First-principles data

When interstitial hydrogen near the interface of a HfO2 layer on In-terminated InAs(001) (1.3 Å into the InAs from interface 1, the upper cation-terminated (001) face of InAs against HfO2, bonded to 1 O at charge +1, bonded to 1 O at charge -1) is calculated with HSE06 (remark: one site in one model; this method missed its lab check), the Fermi contact coupling of 115In at the atom carrying the most spin, charge state 0 is 5526.1 MHz.